HSEsol gives Al5InGa6O18 in P1 a calculated band-gap energy of 4.58 eV.
TPSSh predicts that LiBaBi in P4/nmm has a calculated band-gap energy of 0.66 eV.
r2SCAN meta-GGA predicts that Ag2SnFCl5 in I4mm (remark: doubtful: it relaxed to a cell whose proportions differ from the given one's by over 8%) has a volume per atom of 29.0 Å³ per atom.
HSE06 hybrid DFT predicts that the (100) surface plane of Rb₂AgCl₇ in C2/m, monoclinic (10.0-Å-thick slab) has a mean nearest-neighbour distance of 2.487 Å, a film thickness t from the outermost nuclear positions of 10.53 Å and a smallest interatomic separation of 2.162 Å.
r2SCAN meta-GGA predicts that the (001) surface plane of Sc₂Ti₂Sn₂N in I4/mmm, tetragonal (14.7-Å-thick slab) has a work function Φ of 3.53 eV.
DFT-LDA gives K₆H₄ClF in C2/m, monoclinic (remark: doubtful: it includes the strain energy of another functional's geometry) an E_f of -1.01 eV atom⁻¹.
GGA-PBEsol gives the (110) surface plane of In₃Ga₂Sn₂ in C2/m, monoclinic (9.1-Å-thick slab) a work function Φ of 3.94 eV.
GGA-PBEsol predicts that the (100) surface plane of Zn₂Ga₂Al₃ in C2/m, monoclinic (17.1-Å-thick slab) has a surface energy σ of 0.88 J/m².
TPSS gives a neutral Bi-site vacancy (5-fold site) in Ba₂GeBi₅ in I4mm, tetragonal (supercell size: 32 atoms) a D(E) averaged from about 0.4 eV below to about 0.4 eV above EF of 0.489 states/eV per atom.
GGA-PBEsol predicts that a neutral In-on-Ca antisite defect in SrCaPd₄In₂ in P6̄m2, hexagonal (supercell size: 32 atoms) has a D(E) averaged from about 0.4 eV below to about 0.4 eV above EF of 0.455 states/eV per atom.
r2SCAN meta-GGA gives the (101̄0) surface plane of MgAu₂Ga in P6₃/mmc, hexagonal (11.4-Å-thick slab) a surface energy σ of 1.30 J/m².
GGA-PBEsol predicts that the (112̄0) surface plane of CoCuO₃ in R3̄, rhombohedral (4.8-Å-thick slab) (remark: doubtful) has a surface energy σ of 1.10 J/m².
DD-RSH-CAM gives a neutral Sc-site vacancy in ScHfTaO₆ in P4₂nm, tetragonal (supercell size: 36 atoms) (remark: doubtful) a calculated widest gap in the density of states around EF of 2.705 eV.
rVV10 predicts that As in P3̄m1, trigonal has a D(E) averaged from about 0.4 eV below to about 0.4 eV above EF of 0.137 states/eV per atom.
TM predicts that a neutral Ti vacancy in TiIrGe in P-62c (36-atom cell) has a D(E) averaged from about 0.4 eV below to about 0.4 eV above EF of 0.503 states/eV per atom.
r2SCAN meta-GGA predicts that a neutral O-site vacancy (site 3 of 4) in MgZrNb₂O₈ in P2, monoclinic (supercell size: 48 atoms) (remark: doubtful: two programs disagree under PBEsol) has a net spin magnetic moment per cell of 2 Bohr magnetons.
r2SCAN meta-GGA predicts that the (112̄0) surface plane of Ba₃Au in R3̄m, rhombohedral (13.8-Å-thick slab) has a D(E) averaged from about 0.2 eV below to about 0.2 eV above EF of 1.218 states/eV per atom.
r2SCAN meta-GGA predicts that a neutral Au-site vacancy in Cs₃Au₂I in P4/mmm, tetragonal (supercell size: 24 atoms) has a maximum host-atom displacement of 0.092 Å.
HSE06 hybrid DFT predicts that the (100) surface plane of ZrIr₂In in I4/mmm, tetragonal (6.4-Å-thick slab) has a calculated band-gap energy of 0.00 eV.
GGA-PBEsol predicts that B substituting for Ga in InGaAs2 in R-3m (1 in 7) has a substitution energy E_sub of 0.90 eV.
HSE06 hybrid DFT gives BaMgAu₂Zn₂ in P3̄m1, trigonal a calculated band-gap energy of 0.00 eV.
AM05 gives Pt replacing S (site 2 of 3) in Cu₂C₃S₃ in P1̄, triclinic (1/12 substitution) (remark: doubtful: it includes the strain energy of another functional's geometry) a substitution energy E_sub of 2.14 eV.
HSEsol+SOC gives Cs2OsO2F4 in C2/m a calculated band-gap energy of 3.18 eV.
HSEsol predicts that the (112̄0) surface plane of RbHgBiBr₆ in P312, trigonal (14.6-Å-thick slab) has an IP of 7.44 eV.
rev-vdW-DF2 gives Cd₃PbS₄ in Pm3̄m, cubic a volume per atom of 21.9 Å³ per atom.
DFT-LDA gives a slab cut parallel to the (0001) plane of Cu₃Si (ca. 8 Å thick, outermost copper exchanged for gold) a D(E) averaged from about 0.2 eV below to about 0.2 eV above EF of 0.331 states/eV per atom.
GGA-PBEsol predicts that Ge replacing P (site 4 of 6) in AlB₂P₃ in P3m1, trigonal (1/18 substitution) has a D(E) averaged from about 0.4 eV below to about 0.4 eV above EF of 0.165 states/eV per atom.
HSE06 hybrid DFT predicts that the (101̄0) surface plane of YRh₂Sn in P6₃/mmc, hexagonal (11.5-Å-thick slab) has a D(E) averaged from about 0.2 eV below to about 0.2 eV above EF of 0.449 states/eV per atom.
rMGGAC gives a neutral Sb-on-Hf antisite in HfZrCSb in P63mc (32-atom cell) a D(E) averaged from about 0.4 eV below to about 0.4 eV above EF of 0.457 states/eV per atom.
r2SCAN meta-GGA predicts that Al replacing Co in Hf₃RhCo₂ in P4/mmm, tetragonal (1/8 substitution) has a D(E) averaged from about 0.4 eV below to about 0.4 eV above EF of 0.626 states/eV per atom and a DOS spin polarization near EF of 25.68 %.
r2SCAN meta-GGA gives a neutral Ag-on-P antisite defect in RhAgP₂O₈ in P1̄, triclinic (supercell size: 36 atoms) a mean outward relaxation of the nearest neighbours around the defect of 0.325 Å and a maximum host-atom displacement of 0.915 Å.
rVV10 gives FeNb₂Te₆ in C2/m, monoclinic a D(E) averaged from about 0.4 eV below to about 0.4 eV above EF of 0.564 states/eV per atom, a DOS spin polarization near EF of -28.74 % and a maximum local spin moment of 2.451 Bohr magnetons.